Calculations on Al4Sb3P (No. 215) with DFT (PBEsol) yield a formation energy of -0.2 eV/atom.
With DFT (PBEsol), we obtain for Ta5W5N12 (P321) a formation energy of -0.8 eV/atom.
With DFT (r2SCAN), we obtain for Zn6S5Se (No. 156) (remark: doubtful: it includes the strain energy of another functional's geometry) a formation energy of -0.9 eV/atom.
With DFT (PBE), we obtain for Zr9Fe2Sb4 (No. 127) a formation energy of -0.5 eV/atom.
Calculations on MgCuPI (No. 160) with DFT (LDA) (remark: doubtful: it includes the strain energy of another functional's geometry) yield a formation energy of -0.5 eV/atom.
With MACE-MPA-0 (machine-learned potential), we obtain for Ru7Rh (No. 38) a formation energy of 0.0 eV/atom.
Calculations on MoSeTe (No. 187) with DFT (LDA) (remark: doubtful: it includes the strain energy of another functional's geometry) yield a formation energy of -0.4 eV/atom.
Calculations on Hf2ZrC3 (No. 139) with DFT (PBEsol) yield a formation energy of -1.0 eV/atom.
Calculations on Sr2HfTaO6 (No. 87) with MACE-MPA-0 (machine-learned potential) yield a formation energy of -3.3 eV/atom.
Calculations on GaAl2NP2 (P3m1) with DFT (PBE) yield a formation energy of -0.5 eV/atom.
With revPBE, we obtain for NaMgAs (P4/nmm) a formation energy of -0.6 eV/atom.
Calculations on RuCoNi2 (R-3m) with DFT (PBEsol) yield a formation energy of 0.1 eV/atom.
Calculations on PdNiCo2Sn4 (No. 164) with DFT (PBEsol) yield a formation energy of -0.3 eV/atom.
Calculations on Cd2STe (No. 12) with DFT (PBEsol) yield a formation energy of -0.4 eV/atom.
Calculations on rock-salt SrO (Fm-3m) with TPSS yield a formation energy of -2.8 eV/atom. In the lab, it shows a formation enthalpy of -603 kJ/mol, or -3.12 eV/atom (298 K).
With DFT (r2SCAN), we obtain for InGaS2 (No. 187) (remark: doubtful: it includes the strain energy of another functional's geometry) a formation energy of -0.7 eV/atom.
Calculations on Ga5AlAs6 (No. 8) with DFT (PBE) yield a formation energy of -0.4 eV/atom.
With DFT (PBE), we obtain for Fe3Co2Pd (No. 123) a formation energy of 0.0 eV/atom.
Calculations on ScTaCd2As2 (No. 22) with DFT (PBEsol) yield a formation energy of -0.1 eV/atom.
Calculations on CaBaTi2O6 (No. 25) with MACE-MPA-0 (machine-learned potential) (remark: doubtful: it relaxed to a cell whose proportions differ from the given one's by over 8%) yield a formation energy of -3.2 eV/atom.
Calculations on In2SeS (No. 187) with PET-OMat-S+D3(BJ) (machine-learned potential) yield a formation energy of -0.5 eV/atom.
Calculations on ReWS2Se2 (No. 156) with PBE+D3(BJ) yield a formation energy of -0.5 eV/atom.
Calculations on Cs2AuPI6 (No. 123) with DFT (PBEsol) yield a formation energy of -0.8 eV/atom.
With vdW-DF-C09, we obtain for VIrSi (No. 189) (remark: doubtful: it includes the strain energy of another functional's geometry) a formation energy of -0.6 eV/atom.
With DFT (r2SCAN), we obtain for In2ZnF4 (No. 139) a formation energy of -2.1 eV/atom.
With PBE+D3(BJ), we obtain for Mo3ReS6Se2 (Cm) a formation energy of -0.8 eV/atom.
Calculations on Ge2SeTe (No. 8) (Cm chemical order, 56% hetero-pairs) with DFT (PBEsol) yield a formation energy of -0.2 eV/atom.
With DFT (LDA), we obtain for Cu2ZnSnO4 (No. 99) (remark: doubtful: it includes the strain energy of another functional's geometry) a formation energy of -0.9 eV/atom.
With DFT (PBEsol), we obtain for ZrTaSi4 (No. 22) a formation energy of -0.6 eV/atom.
With optB88-vdW, we obtain for MoReS4 (No. 8) a formation energy of -0.8 eV/atom.
Calculations on Sr2HfZrO6 (No. 123) with DFT (PBE) yield a formation energy of -3.3 eV/atom.
With DFT (r2SCAN), we obtain for ZrMoPI (No. 25) (remark: doubtful: it includes the strain energy of another functional's geometry) a formation energy of -0.5 eV/atom.